Relaxed structures from a DFT study of As on Ga's site at the Ga core of the 30° Shockley partial in GaP (F-43m)

They can include metastable forms and reference structures, such as a clean host or a free molecule. Learned potentials proposed many of the starting structures, and made any amorphous part.

The defect in the perfect supercell (AsGa287P288, charge -2), relaxed in r2SCAN:
576
Lattice="20.0321 -18.8864 0 20.0321 18.8864 0 0 0 15.4207" pbc="T T T"
P 20.031 -16.524 0
Ga 22.255 -15.738 0
P 15.579 -13.376 0
P 22.255 -13.378 0.001
Ga 17.804 -12.591 0
Ga 24.482 -12.589 0
P 11.128 -10.228 0
P 17.804 -10.229 0
P 24.481 -10.23 0.002
Ga 13.354 -9.442 0
Ga 20.032 -9.444 0
P 13.354 -7.081 0
P 20.028 -7.083 0
P 26.674 -7.082 0.023
Ga 8.902 -6.292 0
Ga 15.579 -6.294 0
Ga 22.256 -6.297 -0.001
Ga 28.888 -6.269 0.013
P 8.903 -3.932 0
P 15.581 -3.934 0
P 22.26 -3.935 0
P 28.952 -3.915 0.003
Ga 24.491 -3.151 0
Ga 4.447 -3.146 0
Ga 11.129 -3.143 0
Ga 17.809 -3.149 0
P 4.45 -0.786 0
P 11.129 -0.785 0
P 17.809 -0.79 0
P 24.487 -0.788 0
P 31.155 -0.784 0.006
P 37.839 -0.782 -0.002
Ga 6.675 0.002 0.001
Ga 13.355 0.006 -0.001
Ga 20.035 -0.001 0
Ga 40.059 0.001 0
P 6.677 2.36 0
P 13.355 2.363 -0.001
P 20.034 2.36 0
P 26.711 2.362 0
P 33.385 2.362 0.001
Ga 15.583 3.148 0.001
Ga 22.26 3.148 0
Ga 28.937 3.149 0
Ga 35.609 3.147 -0.001
Ga 8.903 3.153 0
P 15.582 5.5 0.002
P 22.258 5.509 -0.001
P 28.934 5.513 0
Ga 11.127 6.313 0.007
Ga 17.802 6.3 0
Ga 24.483 6.297 0
Ga 31.16 6.296 0
P 17.805 8.659 0
P 24.484 8.659 0
Ga 13.365 9.444 0.009
Ga 20.027 9.446 0.001
Ga 26.708 9.447 0
P 20.037 11.806 0.001
P 26.711 11.808 0
Ga 15.62 12.617 0.026
Ga 22.256 12.591 0
P 22.257 14.953 0
P 13.483 11.75 0.18
Ga 18.914 -15.741 1.927
P 18.916 -13.379 1.928
P 25.599 -13.374 1.927
Ga 14.465 -12.59 1.928
Ga 21.142 -12.592 1.928
P 14.466 -10.228 1.928
P 21.14 -10.232 1.929
P 27.825 -10.224 1.924
Ga 10.015 -9.441 1.927
Ga 16.692 -9.443 1.928
Ga 23.368 -9.444 1.928
P 10.017 -7.079 1.926
P 16.691 -7.082 1.927
P 23.347 -7.083 1.938
P 30.051 -7.071 1.916
Ga 12.241 -6.293 1.927
Ga 18.918 -6.298 1.927
Ga 25.571 -6.298 1.937
Ga 32.285 -6.271 1.945
P 5.564 -3.932 1.928
P 12.242 -3.932 1.927
P 18.921 -3.938 1.927
P 25.599 -3.933 1.93
P 32.262 -3.916 1.911
Ga 34.493 -3.159 1.919
Ga 7.789 -3.144 1.928
Ga 14.468 -3.145 1.927
Ga 21.149 -3.15 1.927
Ga 27.834 -3.144 1.919
P 1.113 -0.785 1.927
P 7.791 -0.785 1.928
P 14.469 -0.786 1.927
P 21.148 -0.788 1.927
P 27.822 -0.78 1.931
P 34.495 -0.789 1.924
Ga 3.336 0.002 1.928
Ga 10.016 0.004 1.929
Ga 16.697 -0.002 1.927
Ga 23.375 -0.002 1.927
Ga 30.051 0.008 1.923
Ga 36.718 -0.005 1.925
P 3.339 2.363 1.928
P 10.018 2.361 1.928
P 16.697 2.355 1.928
P 23.373 2.361 1.927
P 30.044 2.372 1.932
P 36.722 2.36 1.927
Ga 18.92 3.148 1.927
Ga 25.599 3.148 1.927
Ga 32.272 3.148 1.926
Ga 5.565 3.153 1.927
Ga 12.245 3.152 1.929
P 12.247 5.504 1.928
P 18.92 5.508 1.927
P 25.597 5.51 1.927
P 32.272 5.511 1.928
Ga 7.796 6.304 1.923
Ga 14.483 6.274 1.947
Ga 21.144 6.297 1.927
Ga 27.822 6.299 1.927
P 14.48 8.615 1.94
P 21.147 8.657 1.927
P 27.822 8.661 1.927
Ga 16.686 9.441 1.932
Ga 23.369 9.445 1.927
Ga 10.024 9.451 1.918
P 16.73 11.803 1.942
P 23.374 11.806 1.928
Ga 18.939 12.587 1.943
Ga 25.596 12.594 1.927
P 18.919 14.952 1.925
Ga 21.139 15.739 1.928
Ga 28.944 -6.297 3.846
Ga 31.168 -3.146 3.844
Ga 13.367 9.441 3.846
Ga 15.579 12.585 3.849
P 20.03 -16.526 3.855
Ga 22.256 -15.738 3.855
P 15.577 -13.378 3.856
P 22.258 -13.377 3.855
Ga 17.803 -12.592 3.856
Ga 24.486 -12.588 3.854
P 11.127 -10.227 3.855
P 17.802 -10.231 3.856
P 24.484 -10.228 3.855
Ga 13.352 -9.442 3.855
Ga 20.029 -9.444 3.856
Ga 26.715 -9.438 3.852
P 13.352 -7.081 3.855
P 20.021 -7.084 3.859
P 26.707 -7.078 3.854
Ga 8.905 -6.292 3.854
Ga 15.577 -6.295 3.854
Ga 22.246 -6.296 3.862
P 8.904 -3.932 3.855
P 15.58 -3.935 3.854
P 22.258 -3.934 3.857
P 28.937 -3.932 3.853
P 35.61 -3.937 3.853
Ga 17.809 -3.152 3.854
Ga 4.45 -3.144 3.856
Ga 11.129 -3.144 3.856
Ga 24.489 -3.148 3.854
P 4.452 -0.784 3.855
P 11.13 -0.786 3.856
P 17.81 -0.794 3.853
P 24.484 -0.785 3.857
P 31.156 -0.781 3.856
P 37.835 -0.789 3.854
Ga 6.678 0.005 3.855
Ga 13.357 0.001 3.856
Ga 20.035 -0.001 3.854
Ga 26.713 0.001 3.855
Ga 33.385 -0.006 3.852
P 6.679 2.365 3.855
P 13.358 2.358 3.857
P 20.035 2.359 3.854
P 26.709 2.365 3.857
P 33.384 2.36 3.855
Ga 15.589 3.134 3.863
Ga 22.26 3.148 3.854
Ga 35.608 3.145 3.855
Ga 8.906 3.155 3.855
Ga 28.934 3.156 3.856
P 8.906 5.513 3.854
P 15.592 5.485 3.867
P 22.26 5.508 3.853
P 28.931 5.517 3.857
Ga 11.136 6.304 3.851
Ga 17.809 6.295 3.858
Ga 24.484 6.297 3.854
Ga 31.159 6.297 3.855
P 11.133 8.662 3.852
P 17.812 8.654 3.856
P 24.486 8.659 3.854
Ga 20.034 9.442 3.858
Ga 26.709 9.448 3.854
P 13.353 11.803 3.865
P 20.053 11.803 3.866
P 26.714 11.808 3.853
Ga 22.269 12.592 3.861
P 22.259 14.954 3.855
Ga 17.8 15.733 3.853
Ga 20.027 18.884 3.855
Ga 18.915 -15.741 5.783
P 18.917 -13.378 5.783
P 25.599 -13.374 5.783
Ga 14.464 -12.592 5.783
Ga 21.144 -12.591 5.783
P 14.464 -10.23 5.783
P 21.143 -10.23 5.783
P 27.826 -10.225 5.783
Ga 10.015 -9.44 5.783
Ga 16.689 -9.444 5.783
Ga 23.372 -9.441 5.783
P 10.016 -7.079 5.783
P 16.684 -7.083 5.783
P 23.368 -7.081 5.783
P 30.048 -7.077 5.783
Ga 12.241 -6.293 5.783
Ga 18.908 -6.297 5.783
Ga 25.601 -6.296 5.783
Ga 32.284 -6.302 5.784
P 5.567 -3.931 5.783
P 12.242 -3.934 5.783
P 18.919 -3.937 5.783
P 25.598 -3.933 5.783
P 32.268 -3.934 5.783
Ga 27.831 -3.151 5.782
Ga 34.495 -3.156 5.783
Ga 7.791 -3.143 5.783
Ga 14.469 -3.148 5.783
Ga 21.146 -3.148 5.783
P 1.112 -0.787 5.783
P 7.792 -0.783 5.783
P 14.47 -0.79 5.783
P 21.145 -0.787 5.783
P 27.822 -0.785 5.783
P 34.496 -0.79 5.783
Ga 3.336 0.002 5.783
Ga 10.018 0.006 5.783
Ga 16.701 -0.013 5.783
Ga 23.373 0.001 5.783
Ga 30.049 0.003 5.783
Ga 36.72 -0.006 5.783
P 16.704 2.34 5.783
P 3.339 2.363 5.783
P 10.019 2.365 5.783
P 23.371 2.363 5.783
P 30.044 2.367 5.783
P 36.722 2.359 5.783
Ga 18.924 3.145 5.783
Ga 32.271 3.146 5.783
Ga 5.565 3.152 5.783
Ga 12.246 3.154 5.783
Ga 25.597 3.152 5.782
P 12.245 5.512 5.783
P 18.926 5.504 5.783
P 25.596 5.513 5.783
P 32.271 5.51 5.783
Ga 7.796 6.303 5.783
Ga 14.474 6.296 5.783
Ga 21.149 6.294 5.783
Ga 27.819 6.304 5.783
P 14.469 8.655 5.783
P 21.153 8.654 5.783
P 27.821 8.664 5.783
Ga 10.026 9.45 5.783
Ga 16.694 9.442 5.783
Ga 23.375 9.444 5.783
P 16.695 11.804 5.784
P 23.388 11.805 5.783
Ga 18.919 12.588 5.783
Ga 25.606 12.595 5.783
P 18.918 14.951 5.783
Ga 21.141 15.737 5.783
P 20.03 -16.526 7.711
Ga 22.256 -15.738 7.711
P 15.577 -13.378 7.71
P 22.258 -13.377 7.71
Ga 17.803 -12.592 7.71
Ga 24.486 -12.588 7.711
P 11.127 -10.227 7.71
P 17.802 -10.231 7.71
P 24.484 -10.228 7.71
Ga 13.353 -9.442 7.711
Ga 20.029 -9.444 7.71
Ga 26.715 -9.438 7.714
P 13.352 -7.081 7.711
P 20.02 -7.084 7.707
P 26.707 -7.078 7.711
Ga 8.905 -6.292 7.712
Ga 15.577 -6.295 7.712
Ga 22.246 -6.296 7.704
Ga 28.944 -6.297 7.719
P 8.904 -3.932 7.711
P 15.58 -3.935 7.711
P 22.258 -3.934 7.709
P 28.937 -3.932 7.713
P 35.609 -3.937 7.713
Ga 17.809 -3.152 7.712
Ga 4.45 -3.144 7.71
Ga 11.129 -3.144 7.711
Ga 24.489 -3.148 7.712
Ga 31.168 -3.146 7.721
P 4.452 -0.784 7.71
P 11.13 -0.786 7.71
P 17.81 -0.794 7.713
P 24.484 -0.785 7.709
P 31.156 -0.78 7.709
P 37.835 -0.789 7.711
Ga 6.677 0.005 7.71
Ga 13.357 0.002 7.709
Ga 20.035 -0.001 7.712
Ga 26.713 0.002 7.71
Ga 33.385 -0.006 7.714
P 6.679 2.365 7.711
P 13.358 2.358 7.71
P 20.035 2.359 7.712
P 26.708 2.366 7.708
P 33.384 2.36 7.71
Ga 15.589 3.135 7.704
Ga 22.261 3.147 7.712
Ga 35.608 3.145 7.711
Ga 8.906 3.155 7.712
Ga 28.933 3.156 7.709
P 8.906 5.513 7.712
P 15.592 5.486 7.699
P 22.26 5.508 7.712
P 28.932 5.518 7.708
Ga 11.136 6.304 7.714
Ga 17.809 6.295 7.708
Ga 24.484 6.297 7.712
Ga 31.159 6.297 7.71
P 11.133 8.662 7.714
P 17.812 8.654 7.71
P 24.486 8.658 7.712
Ga 13.367 9.442 7.72
Ga 20.034 9.442 7.708
Ga 26.709 9.448 7.712
P 13.352 11.803 7.703
P 20.052 11.803 7.701
P 26.714 11.809 7.713
Ga 15.579 12.585 7.718
Ga 22.268 12.592 7.705
P 22.259 14.954 7.711
Ga 17.8 15.733 7.713
Ga 20.027 18.884 7.711
Ga 18.914 -15.741 9.638
P 18.916 -13.379 9.637
P 25.598 -13.374 9.639
Ga 14.465 -12.59 9.638
Ga 21.142 -12.592 9.638
P 14.466 -10.228 9.638
P 21.14 -10.232 9.637
P 27.825 -10.224 9.642
Ga 10.015 -9.441 9.639
Ga 16.692 -9.443 9.638
Ga 23.368 -9.444 9.638
P 10.017 -7.079 9.639
P 16.691 -7.082 9.638
P 23.347 -7.083 9.628
P 30.051 -7.071 9.649
Ga 12.241 -6.293 9.639
Ga 18.918 -6.298 9.639
Ga 25.57 -6.298 9.628
Ga 32.284 -6.271 9.624
P 5.564 -3.932 9.638
P 12.242 -3.932 9.639
P 18.921 -3.938 9.639
P 25.599 -3.933 9.635
Ga 34.493 -3.159 9.648
Ga 7.789 -3.144 9.638
Ga 14.468 -3.145 9.639
Ga 21.149 -3.15 9.638
Ga 27.834 -3.144 9.646
P 1.113 -0.785 9.639
P 7.791 -0.785 9.638
P 14.469 -0.786 9.639
P 21.148 -0.788 9.639
P 27.822 -0.779 9.634
P 34.495 -0.789 9.642
Ga 3.336 0.002 9.638
Ga 10.016 0.004 9.637
Ga 16.697 -0.002 9.639
Ga 23.376 -0.002 9.639
Ga 30.051 0.008 9.642
Ga 36.718 -0.005 9.64
P 3.339 2.363 9.638
P 10.018 2.361 9.639
P 16.697 2.355 9.639
P 23.373 2.36 9.639
P 30.044 2.372 9.633
P 36.722 2.36 9.638
Ga 18.921 3.149 9.639
Ga 25.599 3.148 9.639
Ga 32.272 3.148 9.639
Ga 5.565 3.153 9.639
Ga 12.245 3.152 9.637
P 12.247 5.504 9.637
P 18.92 5.508 9.639
P 25.597 5.51 9.639
P 32.272 5.511 9.637
Ga 7.796 6.304 9.643
Ga 14.482 6.274 9.62
Ga 21.144 6.297 9.639
Ga 27.822 6.299 9.639
P 14.48 8.615 9.627
P 21.147 8.657 9.639
P 27.822 8.66 9.639
Ga 16.686 9.441 9.635
Ga 23.369 9.445 9.639
Ga 10.024 9.451 9.648
P 16.728 11.803 9.627
P 23.374 11.806 9.639
Ga 18.938 12.587 9.624
Ga 25.596 12.594 9.639
P 18.919 14.952 9.641
Ga 21.138 15.739 9.639
P 32.262 -3.916 9.655
P 13.478 11.752 11.391
P 26.672 -7.081 11.542
Ga 15.617 12.617 11.543
P 20.031 -16.523 11.566
Ga 22.255 -15.738 11.566
P 15.579 -13.376 11.565
P 22.255 -13.378 11.565
Ga 17.804 -12.591 11.566
Ga 24.482 -12.589 11.566
P 11.128 -10.228 11.566
P 17.804 -10.229 11.565
P 24.481 -10.23 11.564
Ga 13.354 -9.442 11.566
Ga 20.032 -9.444 11.566
Ga 26.713 -9.442 11.577
P 13.354 -7.081 11.566
P 20.028 -7.084 11.566
Ga 8.903 -6.292 11.566
Ga 15.579 -6.294 11.566
Ga 22.256 -6.297 11.566
Ga 28.887 -6.268 11.55
P 8.903 -3.932 11.566
P 15.581 -3.934 11.566
P 22.26 -3.935 11.565
P 28.951 -3.914 11.562
P 35.605 -3.916 11.583
Ga 24.491 -3.152 11.566
Ga 4.447 -3.146 11.566
Ga 11.129 -3.143 11.566
Ga 17.809 -3.149 11.566
P 4.45 -0.786 11.566
P 11.13 -0.785 11.566
P 17.809 -0.79 11.566
P 24.487 -0.788 11.566
P 31.155 -0.782 11.558
P 37.839 -0.781 11.567
Ga 6.675 0.002 11.565
Ga 13.355 0.006 11.567
Ga 20.035 0 11.566
Ga 26.717 -0.003 11.568
Ga 33.38 -0.006 11.575
Ga 40.059 0.001 11.566
P 6.676 2.36 11.566
P 13.355 2.363 11.568
P 20.034 2.36 11.566
P 26.711 2.362 11.566
P 33.385 2.362 11.565
Ga 15.583 3.148 11.565
Ga 22.26 3.148 11.566
Ga 28.937 3.149 11.566
Ga 35.609 3.147 11.567
Ga 8.903 3.153 11.567
P 8.902 5.505 11.569
P 15.582 5.5 11.564
P 22.258 5.509 11.566
P 28.934 5.513 11.566
Ga 11.127 6.313 11.559
Ga 17.802 6.3 11.566
Ga 24.483 6.297 11.566
Ga 31.16 6.297 11.566
P 11.133 8.663 11.569
P 17.805 8.659 11.566
P 24.484 8.659 11.566
Ga 13.365 9.445 11.557
Ga 20.027 9.446 11.565
Ga 26.708 9.447 11.566
P 20.037 11.806 11.565
P 26.711 11.808 11.566
Ga 22.256 12.591 11.566
P 22.256 14.953 11.566
Ga 17.791 15.741 11.569
Ga 31.209 -3.151 11.65
Ga 18.918 -15.733 13.493
P 18.92 -13.372 13.493
P 25.58 -13.397 13.493
Ga 14.466 -12.591 13.493
Ga 21.145 -12.588 13.493
P 27.807 -10.268 13.493
P 14.466 -10.229 13.493
P 21.145 -10.228 13.493
Ga 10.015 -9.441 13.493
Ga 16.692 -9.443 13.493
Ga 23.373 -9.442 13.493
Ga 30.04 -9.432 13.493
P 10.016 -7.079 13.493
P 16.691 -7.082 13.493
P 23.368 -7.081 13.493
P 29.784 -7.132 13.491
As 32.263 -7.097 13.496
Ga 12.241 -6.292 13.493
Ga 18.918 -6.297 13.493
Ga 25.602 -6.299 13.493
P 32.272 -4.059 13.492
P 5.564 -3.932 13.493
P 12.242 -3.932 13.493
P 18.921 -3.936 13.493
P 25.6 -3.935 13.493
Ga 27.835 -3.156 13.493
Ga 34.4 -3.154 13.493
Ga 7.789 -3.143 13.493
Ga 14.469 -3.145 13.493
Ga 21.149 -3.15 13.493
P 1.109 -0.79 13.493
P 7.791 -0.784 13.493
P 14.469 -0.786 13.493
P 21.148 -0.788 13.493
P 27.827 -0.787 13.493
P 34.507 -0.785 13.493
Ga 3.33 -0.005 13.493
Ga 10.017 0.007 13.493
Ga 16.697 -0.001 13.493
Ga 23.376 -0.002 13.493
Ga 30.06 -0.004 13.493
Ga 36.717 0.007 13.493
P 3.33 2.353 13.493
P 10.018 2.364 13.493
P 16.696 2.357 13.494
P 23.373 2.36 13.493
P 30.047 2.363 13.493
P 36.729 2.37 13.493
Ga 5.554 3.138 13.493
Ga 18.92 3.149 13.493
Ga 25.599 3.148 13.493
Ga 32.273 3.146 13.493
Ga 12.243 3.165 13.493
P 12.243 5.521 13.493
P 18.919 5.509 13.493
P 25.596 5.511 13.493
P 32.273 5.511 13.493
Ga 7.767 6.278 13.494
Ga 14.477 6.307 13.494
Ga 21.142 6.298 13.493
Ga 27.822 6.298 13.493
P 14.467 8.657 13.493
P 21.144 8.658 13.493
P 27.822 8.66 13.493
Ga 16.683 9.447 13.494
Ga 23.368 9.445 13.493
P 16.694 11.811 13.494
P 23.374 11.806 13.493
Ga 18.912 12.588 13.493
Ga 25.596 12.594 13.493
P 18.915 14.951 13.493
Ga 21.135 15.735 13.493
Ga 31.21 -3.153 15.335
Ga 26.713 -9.443 15.41
P 35.606 -3.916 15.404
Ga 26.717 -0.003 15.418
Ga 33.38 -0.006 15.411
P 8.902 5.505 15.418
P 11.133 8.664 15.417
Ga 17.791 15.741 15.417
